First-principles data

rhombohedral InAlN2 (R-3m) (+2.25% uniaxial strain along [0001], other dimensions held) was studied in PET-OMat-S (machine-learned potential), where its energy relative to the unstrained cell equals 7.204 meV/atom and its uniaxial stress, positive in tension equals 9.648 GPa.
Within r²SCAN, AgHgAsS3 (Cc) (+1.6% biaxial strain in the (010) plane, other dimensions held) is found to have an energy relative to the unstrained cell of 2.581 meV/atom and a mean in-plane stress, positive in tension of 1.182 GPa.